Simulation summary

Compound & Case & Theory & Remark & Core-level C 1s binding-energy shift (relative to C bonded to 3 H and Al in gaseous AlMe2Cl) [eV] & Initial-state part of the C 1s shift (relative to C bonded to 3 H and Al in gaseous AlMe2Cl) [eV] & Final-state (screening) part of the C 1s shift (relative to C bonded to 3 H and Al in gaseous AlMe2Cl) [eV] \\
\hline
dehydrated a-SiO$_2$ surface carrying free OH groups (1.4 per nm²) alongside strained, exposed Si atoms & C atom (in CH3AlCl; bonded to 3 H and Al) of reacted AlMe2Cl (split into CH3AlCl (on O) and CH3 (on Si)), surface concentration Γ = 0.69 nm⁻² & r2SCAN ΔSCF on r2SCAN+rVV10 geometries & not checked against measurements; one small patch, and a learned potential made the glass; the surface is metastable, as it has a lower form; other products may be lower & 0.11 & 0.81 & -0.70 \\